PBEsol gives TaNb4Fe (C2/m, no. 12) an incompressibility of 199 GPa.

PET-OMat-S (machine-learned potential) predicts that half-Heusler TaCoSn has an incompressibility of 166 GPa.

PET-OMat-S (machine-learned potential) predicts that SrRuGe3 (P63/mmc, no. 194) has an incompressibility of 89 GPa.

PET-OMat-S (machine-learned potential) gives TiPdAu2 (Pmmn, no. 59) an incompressibility of 158 GPa.

PET-OMat-S (machine-learned potential) predicts that La4AlIn3Se8 (Cm, no. 8) has an incompressibility of 53 GPa.

SevenNet-0 (machine-learned potential) gives YPd2Sb (P63/mmc) an incompressibility of 113 GPa.

HSE06 predicts that Mg2SiO4 (P-3m1, no. 164) has an incompressibility of 123 GPa. Experimentally, Mg2SiO4 (olivine, Pnma) has a bulk modulus of 129 GPa (adiabatic).

PBEsol predicts that FePd3Au (C2/c) has an incompressibility of 194 GPa.